DFT results

Within r2SCAN, a Ni_Cr center (site 2 of 2) in Cr2WMoC4 [Pmm2, no. 25] (1 out of 8) is found to have a density of electronic states g(E) within roughly 0.4 eV on either side of the Fermi level of 0.335 states/eV per atom.